Task: estimate the r2SCAN+rVV10 result for the reaction [C2H3O2]* + Ru(acac)2(CO)2 → [C2H3O2]Ru(acac)2(CO)* + CO (Ru(acac)2(CO)2 = bis(acetylacetonato)dicarbonylruthenium) at a full inhibitor layer of acetic acid (bound by AcOH + OH* → C2H3O2* + H2O; 0.7 per nm²) on methylated a-SiO<sub>2</sub> slab modeling SiOCH, bearing 2.8 Si-CH<sub>3</sub> groups and 1.4 OH groups per nm² (1.45 nm² cell) (remark: one patch of a glass that a learned potential made; the slab may have a lower form).
Answer: QTAIM charge of the reacting O atom at the transition state -1.19 e, QTAIM charge of the reacting Ru atom at the transition state 1.38 e and QTAIM charge of the reacting C atom at the transition state 1.19 e